DFT results

Formula; Space group; Method; E_f [eV/atom]; lab value
BaHf4N6; Cmmm; DFT (r2SCAN); -1.7; -
Ga7Cs3Ge6As4; F-43m, #216; r²SCAN+rVV10; -0.3; -
Ga2AlSe2S2; Pnnm; r²SCAN+rVV10; -0.8; -
Zr6N5; C2/m; DFT (r2SCAN); -1.8; -
Ge4As2Te; R-3m; r²SCAN+D4; 0.1; -
KAsF6; R-3, #148; DFT (r2SCAN); -2.6; -
V2TiO4; Fd-3m, #227; DFT (r2SCAN); -2.8; -
PbNbF7; Pa-3; DFT (r2SCAN); -3.2; -
TaC; P6_3/mmc, #194; DFT (r2SCAN); -0.3; TaC (Fm-3m): formation enthalpy -142.7 kJ/mol (298.15 K)
Ir12Ba7CsO38; R3, #146; DFT (r2SCAN); -1.5; -
Ta2ZrO7; Cm, #8; HSEsol; -3.2; -
Cu3KO4; Cmmm, #65; r²SCAN+U+rVV10; -0.9; -
Mg4CuO5; P2_1/m, #11; r²SCAN+U; -2.6; -
Cu12Bi20Y2KO24Se10; P4mm, #99; r²SCAN+rVV10; -1.1; -
GeMo3O8; P6_3mc, #186; hybrid DFT (HSE06); -1.8; -
TaNb2CdP2S2; P-6m2; DFT (r2SCAN); -1.0; -
Mo3Fe3GeP2; P-62m; DFT (r2SCAN); -0.3; -
h-Al2Ti; -; DFT (r2SCAN); -0.5; -
Cs2Pd9Pt4Rh2Te30; Cm; r²SCAN+rVV10; -0.4; -
AlWTi2; Fm-3m, #225; DFT (r2SCAN); -0.3; -
Sn2Ca8Te9; R-3m, #166; r²SCANh; -1.7; -
Ti3B4Bi2; Immm, #71; r²SCAN+rVV10; -0.7; -
ZnAu2Hf4; I4/mmm, #139; DFT (r2SCAN); -0.4; -
Ga9Ta6Ti24CsC18O6; P-62m, #189; DFT (r2SCAN); -1.2; -
V4Si4O13; P-1, #2; r²SCAN+U; -2.7; -
GaTlO2; P2_1/m, #11; DFT (r2SCAN); -1.5; -
Al2ZnNi4Ge; I4/mmm, #139; DFT (r2SCAN); -0.4; -
WAsS; R-3m, #166; vdW-DF-cx; -0.4; -
beta-TaLi3O4; C2/c, #15; DFT (r2SCAN); -2.7; -
KIr4Zn2As2; P4/mmm; DFT (r2SCAN); -0.3; -
RhSc23Te12S24; Pmm2, #25; HSEsol; -1.8; -
cubic K2CsSb; -; r²SCAN+rVV10; -0.6; -